[SCAN+rVV10] Sc4CP2 [Pbam]: calculated band gap = 0.0 eV
[r²SCAN] Sr4CaO5 [I4/m], (001) surface, 5.1 Å film: calculated band gap = 2.7 eV
[optB88-vdW] yttrium cobalt bromide (Y₆CoBr₁₀) [P1̄]: net magnetization = 0.1 Bohr magnetons per atom
[r²SCAN] YGeS [P4/nmm]: volume per atom = 21 Å³/atom
[MS0] InSe2, sheet: ionization energy = 5.8 eV
[PET-OMat-S (machine-learned potential)] intermetallic WFeIr₂ [P4/mmm], neutral vacant iron site (Va(Fe)), 32-atom cell, from the pure elements: E_form = 2.5 eV
[GGA-PBEsol] intermetallic TaW₂Mo [Imm2], neutral vacant molybdenum site (Va(Mo)), 36-atom cell, from the pure elements: E_form = 4.3 eV
[LDA] hafnium tantalum tin selenide (HfTaSnSe₆) [P3m1], vanadium-for-tantalum substitution, 1 in 4 (remark: doubtful: the average over energy may be far from the value at the Fermi level itself, and can even change the other way): density of states within about 0.4 eV of the Fermi energy = 0.258 states/eV per atom, spin polarization ratio near the Fermi energy = 21.82 %
[GGA-PBEsol] AlHf₂C MAX phase [P6₃/mmc]: density of states within about 0.2 eV of the Fermi energy = 0.301 states/eV per atom
[GGA-PBEsol] intermetallic ScCu₉Al₂ [C2/m], neutral copper-on-aluminum antisite defect (Cu(Al)), 36-atom cell, from the pure elements: E_form = 0.9 eV
[HISS] Cd₂Cs₂SPo₂ [C2/m]: me* = 0.19 m0
[HSE] GaZnNO(010) surface [Pmc2₁], 11.2 Å film: electron affinity = 4.0 eV
[GGA-PBEsol] intermetallic IrNi₆Cu₃Ag₂ [Immm]: volume per atom = 12 Å³/atom
[BEEF-vdW] ytterbium copper antimonide (YbCuSb) [Cmc2₁], bismuth-for-antimony substitution (Bi(Sb)), 1 in 8: density of states within about 0.4 eV of the Fermi energy = 0.084 states/eV per atom
[r²SCAN] LaAgSb2 [P4/nmm], (100) surface, 8.8 Å film (remark: doubtful): E_vac − EF = 3.9 eV
[HSE] iridium nickel silicide (Ir₃NiSi₂) [P4̄m2], arsenic-for-silicon substitution (As(Si)), 1 in 8: density of states within about 0.4 eV of the Fermi energy = 0.375 states/eV per atom